La6SbBi5 [C2/m] by GGA-PBEsol -> density of states within about 0.4 eV of the Fermi level 0.214 states/eV per atom